DFT results

1. orthorhombic OsB2: revPBE density of electronic states g(E) within roughly 0.4 eV on either side of the Fermi level 0.224 states/eV per atom
2. PdPtGeSi (Pmn21): PBEsol volumetric mass density 10.88 g cm⁻³, avg. NN distance r_NN 2.464 Å, length of lattice vector a 3.576 Å, b-axis length 5.659 Å, c lattice constant 6.068 Å, mean separation ⟨d⟩ between platinum and its 10 closest neighbors 2.690 Å
3. rock-salt HfC (Fm-3m), (001) surface, 11.6 Å film: PET-MAD-S 1.6 (machine-learned potential) surface energy γ 1.80 J m⁻² [observed: HfC (phase not stated): mean surface energy = 1.825 J/m² (1773 K, multiphase equilibrium)]
4. Zr3TiPd4Sn4 (P-43m): PBEsol incompressibility 132 GPa
5. antifluorite K2S: PBEsol computed largest gap near E_F 2.339 eV, computed occupied-unoccupied gap 2.339 eV
6. Zr3ScB2C4 (Amm2): PET-OMAD-S (machine-learned potential) mean atomic volume 11.6 Å^3/atom
7. MnFeTe2 (P-3m1), (10-10) slab, t_film = 7.0 Å: PBEsol net magnetization 1.25 μB per atom
8. KNi2Se2 (I4/mmm), neutral potassium vacancy, supercell of 25 atoms: LDA (remark: doubtful: the average over energy may be far from the value at the Fermi level itself, and can even change the other way) density of electronic states g(E) within roughly 0.4 eV on either side of the Fermi level 1.126 states/eV per atom
9. orthorhombic NaBF4, (001) slab, t_film = 3.5 Å: HSE06@PBE IP 10.95 eV
10. ZrNiSi2 (Pmn21), (100) slab, t_film = 5.8 Å: PBEsol surface energy γ 1.67 J m⁻²
11. HfTiO4 (Pc), (010) slab, t_film = 15.8 Å: LAK (remark: doubtful: it includes the strain energy of another functional's geometry) surface energy γ 0.94 J m⁻²
12. CaBaS2 (R-3m), (11-20) slab, t_film = 8.5 Å: SevenNet-0+D3(BJ) (machine-learned potential) surface energy γ 0.89 J m⁻²
13. CoSe (P63/mmc), (10-10) slab, t_film = 6.2 Å: PBE density of electronic states g(E) within roughly 0.2 eV on either side of the Fermi level 1.026 states/eV per atom
14. WP2 (Cmc21), (010) slab, t_film = 16.7 Å: SevenNet-l3i5 (machine-learned potential) surface energy γ 0.79 J m⁻²
15. monoclinic ZrO2: PBE mean separation ⟨d⟩ between zirconium and its 7 closest neighbors 2.174 Å
16. FeNi6In (P4/mmm), cobalt-on-nickel substitution (next to 4 In and 8 Ni), Co doping level: 16.7%: vdW-DF2 density of electronic states g(E) within roughly 0.4 eV on either side of the Fermi level 0.905 states/eV per atom, electron spin polarization in an energy window around E_F -50.10 %, cell spin magnetic moment 6.297 Bohr magnetons, max. atomic spin moment m_s 2.738 Bohr magnetons
17. L12 LaPb3: PBE density of electronic states g(E) within roughly 0.4 eV on either side of the Fermi level 0.641 states/eV per atom, direction-averaged ω_p 6.349 eV, ρ_0λ averaged over transport directions 10.62 10⁻¹⁶ Ω m²
18. Ta2TiVSe8 (C2/m): r2SCAN density of electronic states g(E) within roughly 0.4 eV on either side of the Fermi level 0.402 states/eV per atom, electron spin polarization in an energy window around E_F 52.37 %, max. atomic spin moment m_s 1.924 Bohr magnetons
19. HfSn3O8 (Cmmm), Al substituting for Sn (site 1 of 2), 1 in 6: r2SCAN length of lattice vector a 6.714 Å, b-axis length 6.715 Å, c lattice constant 6.331 Å, mean dopant-site bond length (CN = 6) 1.946 Å, ΔV/V (per-atom volumes) -2.781 %
20. HfPtSe2Te2 (Pm), 2D form, 1L: PET-MAD-S 1.6 (machine-learned potential) (remark: doubtful: it includes the strain energy of another functional's geometry) E_f -0.74 eV per atom
21. Zr2IrAuSn2 (R3m), (11-20) surface, 9.0 Å film: PBEsol work function 4.20 eV
22. CaSi, film, in (001) orientation,, approximately 10 Å thick: r²SCAN+D4 work function 3.53 eV
23. MgAlInTiN4 (P3m1): PBE mean atomic volume 12.3 Å^3/atom
24. MgCdTe2 (R3m), (11-20) slab, t_film = 9.3 Å: r²SCAN+rVV10 computed lowest direct bandgap 2.294 eV